compound; symmetry; theory; calculated band gap [eV]; lab value
K2Si5S11; P1; DFT-r2SCAN; 3.00; -
LiYPb; F-43m; DFT-HSE06; 0.00; -
NaInTe2; I-42d; DD-RSH-CAM with spin-orbit coupling; 2.48; -
CsCl-type CsBr; Pm-3m; DFT-HSE06; 5.60; band gap 7.5 eV (mean value)
GdCoB2; Pnma; DFT-r2SCAN; 0.07; -
MgIrZn2; Fm-3m; DFT-r2SCAN; 0.00; -
LiSrP; P-6m2; DFT-HSE06; 1.44; -
N3S4Br; P21/m; an optimally tuned hybrid with spin-orbit coupling; 3.37; -
CaY2Ni3Sb3; Imm2; DFT-PBE; 0.00; -
U(PO4)Cl; Cmcm; r2SCAN+U; 1.62; -
LaBiO2Te; Pnma; DFT-r2SCAN; 1.43; -
HgWO4; C2/c; DFT-HSE06; 3.88; -